reaction chd* → cyclo[CH2CHCHCHCHCH]* + H* on Ir(111) precovered with 1.9 (MeCp) per nm², 1.61 nm² cell, chd: 1,3-cyclohexadiene
functional: rev-vdW-DF2
C–H distance in the transition state, breaking bond: 1.50 Å
imaginary frequency of the transition state (magnitude, rigid slab): 708 cm^-1
net Bader charge on the adsorbate in the activated complex: -0.23 e
ZPE correction to Ea,fwd: -0.12 eV